Calculated properties

r²SCAN run on C14 TiZn2 [P63/mmc] finished: B_0 = 118 GPa
r²SCAN run on MoZrN2 [P4/mmm], no spin finished: B_0 = 296 GPa
r2SCAN+U run on TaFeBa4O8 [Cmmm] finished: B_0 = 111 GPa
r²SCAN run on AlSI [P21/m] finished: B_0 = 9 GPa
r2SCAN+U run on FeLaGe2O7 [P21/c] finished: B_0 = 135 GPa
r2SCAN+rVV10 run on ThRhSb [F-43m] finished: B_0 = 124 GPa
r²SCAN run on AlK3F6 [Fm-3m] finished: B_0 = 46 GPa
r²SCAN run on AuPtTi6 [Pm-3] finished: B_0 = 153 GPa
r²SCAN run on Al9Si2O19B [Cm] finished: B_0 = 173 GPa
r2SCAN+rVV10 run on Co2VB4 [Immm] finished: B_0 = 315 GPa
r²SCAN run on LaNiIrO6 [P1] finished: B_0 = 135 GPa
r2SCAN+rVV10 run on alpha-MgLiP finished: B_0 = 58 GPa
r²SCAN run on MoHfN [P4/nmm] finished: B_0 = 268 GPa
r²SCAN run on AlNi2Th [Pmma] finished: B_0 = 108 GPa
r²SCAN run on Al2CaSrSi2N6 [P1] finished: B_0 = 175 GPa
r²SCAN run on NiLaAs2 [I-4m2] finished: B_0 = 99 GPa
r²SCAN run on rock-salt TiC [Fm-3m] finished: B_0 = 264 GPa [experiment: bulk modulus = 240 GPa]
r2SCAN+rVV10 run on Ag3SiTe4 [I-42m] finished: B_0 = 50 GPa
r²SCAN run on CuRh2Y3 [P-3m1] finished: B_0 = 101 GPa
r²SCAN run on TaTi4N4 [I4/m] finished: B_0 = 270 GPa
r²SCAN run on Mo3Co3C [Fd-3m] finished: B_0 = 245 GPa
r²SCAN run on rock-salt CdO finished: B_0 = 149 GPa [experiment: bulk modulus = 140 GPa]
r²SCAN run on MgCa2Li4Si2N6 [C2/m] finished: B_0 = 109 GPa
r²SCAN run on AgMgCa [Pnma] finished: B_0 = 42 GPa